DFT results

1. Mg2Sc2O5 (Cmcm, no. 63): r²SCAN+rVV10 E_f -3.5 eV/atom